Computed values

RPA@r2SCAN predicts that cubic Hf6CoPt (space group Pm-3) has an enthalpy of mixing ΔH_mix from the Pm-3n end members Hf3Pt and Hf3Co of -2.775 meV/atom.